Calculated properties

compound & case & theory & remark & result \\
\hline
H-terminated Si(001)-(2×1) under −3.0% biaxial strain & reaction Si3H8(g) + H* → SiH3* + Si2H6(g) (exchange with a surface group; the molecule's Si atom gives one of its own H atoms to the leaving group, and takes the surface's) at a surface Si atom, 2.22 nm² surface cell & rev-vdW-DF2//r2SCAN+rVV10 & not checked against measurements; a higher saddle may lie on the way; a lower path may exist & surface reaction barrier from the adsorbed reactant, E_act 1.77 eV; relative energy of the transition state (zero = separated reactants) 1.37 eV; reverse barrier height with respect to the products in their adsorbed state 1.92 eV; max(Ej − Ei) over all states i and later states j of the reaction path, including the desorbed state 1.77 eV \\
amorphous SiO2 with 4.1 F per nm² & etch step (*O)2SiF2 + HF(g) → (*O)SiF3 + *OH (HF breaking the Si-O back bond), at the Si that starts bonded to F at 1.56, F at 1.58, O at 1.60 and O at 1.61 Å, whose 1.61 Å bond breaks, 1.45 nm² cell & HSE06-D3(BJ)//r2SCAN+rVV10 with a CCSD(T) cluster correction & r2SCAN+rVV10 missed its lab check on barriers; one patch of a glass that a learned potential made; one site of one small amorphous model; the surface is metastable, as it has a lower form & E(TS) − E(adsorbed reactants) 1.18 eV; transition state energy ETS referenced to the free reactants 0.97 eV; Ea,rev 1.28 eV; overall activation energy (maximum energy increase from any state to any subsequent state) 1.18 eV \\